Calculated properties

We ran LDA on r2SCAN+rVV10 geometries on a free-standing (100) film of 6 cation layers cut from antipolar orthorhombic (Pbca) HfO2 (indexed on a 10.0 × 5.2 × 5.0 Å cell, with 1 × (O replaced by 2 Cl) on each face per 26 Å² cell) (remark: not checked against measurements; the bare film is only metastable) and found that its energy change from the bare film (per O replaced by 2 Cl, taking up HCl and giving off H2O, negative if favorable) is -1.711 eV.
When a free-standing (101) film of 8 cation layers cut from polar orthorhombic (Pca21) ZrO2 (polar axis c, 1×2 cell, with 3 × (F⁻ added on the positive face and O replaced by F on the negative face) per 74 Å² cell) is calculated with PBEsol on r2SCAN+rVV10 geometries (remark: not checked against measurements; includes the effect of the field from its faces' net charge; the bare film is only metastable), the energy change from the bare film (per pair of charges put on the faces, taking up HF and giving off H2O, negative if favorable) is -3.196 eV.
We ran r2SCAN on r2SCAN+rVV10 geometries on a freestanding (010)-oriented antipolar Pbca Hf0.5Zr0.5O2 thin film with a thickness of 6 cation layers (indices in the a, b, c = 10.0, 5.2, 5.1 Å setting, Hf/Zr alternating plane by plane, after adsorption of 5 H2O per side per 51 Å² cell) (remark: the same calculation in r2SCAN+rVV10 missed its lab check; the bare film is only metastable) and found that its energy change from the bare film (per H2O taken up, negative if favorable) is -1.338 eV.